Computed values

[optB86b-vdW] Ba₄Cu in #64: exfoliation energy = 45.8 meV/Å²
[DFT-r2SCAN] Fe₃₁Pd₃₂Si in #139: magnetic moment = 1.7 μB/atom
[DFT-r2SCAN] BaCu9Sn4 in I4/mcm, (110) surface: work function = 3.1 eV
[DFT-r2SCAN] Mn₅Ge in #11: magnetic moment = 0.6 μB/atom
[r2SCAN+rVV10] NaMnCl₄ in #15: barrier to sliding = 2.06 meV/Å²
[DFT-r2SCAN] Ni₇Cu₂ in #164: density = 9.28 g/cm³, energy above competing phases = 12 meV/atom, cohesive energy = 4.47 eV/atom, states at Fermi level = 0.98 per eV per atom
[DFT-r2SCAN] Cu₂ZnSiSe₄ in #31: volume = 21 Å³/atom
[the study of a defect (r2SCAN+rVV10, along one configuration coordinate)] MgZn4Te5 in P3m1, Sb on Te's site: width of the defect's emission band at half its height, at 300 K = 0.34 eV, defect's Huang-Rhys factor = 18.0
[an optimally tuned hybrid (PBE-based)] K₂Y₄Cu₄Se₉ in #12: tuned share of exact exchange at short range = 39.2 %, spread of the Wannier function that it's tuned on = 2.52 Å²
[DFT-r2SCAN] Gd₂SbO₂ in #139: largest atomic moment = 6.84 μB, magnetisation = 0.00 T, size of the spin polarisation at Fermi level = 0.00 %, lead of parallel spins over the best other order = -8 meV per magnetic atom
[RPBE against the same mixture relaxed again] Ca3Rh4Ga4 in I-43m, compare: mixture: energy in RPBE above the mixture of its competing phases = 27 meV per atom
[DFT-r2SCAN] Th₂Cu₂Sn in #65, (111) slab: work function = 3.6 eV
[DFT-r2SCAN] PrZrN₂ in #166: bulk modulus = 198 GPa
[DFT-r2SCAN] Mn₃RhN antiperovskite: density = 7.73 g/cm³, energy above competing phases = -20 meV/atom, cohesive energy = 4.50 eV/atom, states at Fermi level = 0.39 per eV per atom
[DFT-r2SCAN] β-Rh₂As: volume = 14 Å³/atom
[r2SCAN+rVV10] Ba₄Zr₃TiO₁₂ in #123: density = 6.19 g/cm³, energy above competing phases = 12 meV/atom, cohesive energy = 6.91 eV/atom
[DFT-r2SCAN] Pr₃Ru₂Ge₂ in #57: bulk modulus = 94 GPa
[G0W0 with the Bethe-Salpeter equation (from r2SCAN)] Na₂BSO₄F₃ in #2: calculated optical gap by G0W0 and the Bethe-Salpeter equation = 8.58 eV, energy of the lowest direct exciton by G0W0 and the Bethe-Salpeter equation = 8.65 eV, calculated binding energy of the exciton that the optical gap counts = 1.99 eV
[r2SCAN+rVV10, against HSE06's band edges] Te₃SeO₈ in #2, Sb_Te center: defect's deepest level, from the nearer band edge = 1.81 eV, defect's donor level, below the conduction-band bottom = 2.16 eV, dopant acceptor level above the valence-band top = 1.81 eV
[r2SCANh] cubic double perovskite Ba₂MgWO₆: calculated least direct gap = 4.23 eV, density = 7.24 g/cm³, energy above competing phases = -53 meV/atom
[DFT-HSE06] Ca₂GaSbN₄ in #4, without spin polarization: formation energy = -0.5 eV/atom
[r2SCAN+U] BaMo(AsO4)2 in C2/m, neutral Mo vacancy, Mo-rich: formation energy = 8.6 eV
[DFT-r2SCAN] ScAsS in P4/nmm, (110) surface: surface energy = 0.6 J/m2
[RPBE] BaPtGaSn₂ in #107, (112) slab: adsorption energy of H by RPBE = -0.04 eV, adsorption energy of OH by RPBE = -0.53 eV, adsorption energy of H less that of OH by RPBE = 0.50 eV
[DFT-r2SCAN] CeIrGeO in #129: density = 10.09 g/cm³, energy above competing phases = -12 meV/atom, cohesive energy = 6.43 eV/atom, states at Fermi level = 0.55 per eV per atom
[DFT-r2SCAN] Ga₈SiO₁₄ in #26: formation energy = -2.1 eV/atom
[DFT-r2SCAN] Lu₂Ni₂GaGe₃ in #71: magnetic moment = 0.0 μB/atom
[the study of doping limits (r2SCAN, against HSE06's band edges)] red ZnP₂: n-type doping limit below the conduction-band bottom = -0.36 eV, p-type doping limit above the valence-band top = -0.32 eV, lower doping limit = -0.36 eV
[r2SCAN, of the electrons alone, at long wavelengths] CaTe₂O₅ in #14: birefringence = 0.167, refractive index = 1.883
[DFT-r2SCAN] ZrCuZn5 in P4/mmm: magnetic moment = 0.0 μB/atom
[r2SCAN+rVV10] Nd₃S₂Br₅ in #62: shear modulus = 20 GPa, Young's modulus = 53 GPa
[the study of a defect (r2SCAN+rVV10, against HSE06's band edges)] Mg3CdTe4 in P-43m, interstitial N: defect's formation energy in mid-gap, under the growth that favours it = 3.77 eV, interstitial's formation energy in mid-gap, from its element = 2.74 eV